DFT results

cubic ScZrPdPt in F-43m, no. 216 by r²SCAN → permittivity at 633 nm (ε1) -7.9, permittivity at 633 nm (ε2) 8.9